Calculated properties

Sn₄SSe₂Te in Pmmm, applied [001]–[010] shear of +2.25%
functional: DFT (r2SCAN)
strain energy per atom: 0.361 meV/atom
shear stress σs: 0.216 GPa